{"formula": "Bi2Al3P3S3", "sg": "Pmm2", "xc": "DFT-LDA", "calculated E_gap [eV]": 0.00}